First-principles data

According to DFT-PBEsol, InGa4As3Sb2 [Cm] has a formation energy from the elements of -0.20 eV/atom.
At the DFT-PBE level, orthorhombic TaNb2Co8Ni [Pmm2] shows a formation energy from the elements of -0.21 eV/atom.
According to DFT (LDA), anatase-type zirconia has a formation energy from the elements of -3.81 eV/atom. As measured, ZrO2 (baddeleyite, P21/c) has a formation enthalpy of -258.2 kcal/mol, or -3.732 eV/atom.
According to DFT-PBEsol, trigonal Hg2SSe [P3m1] (remark: doubtful) has a formation energy from the elements of -0.22 eV/atom.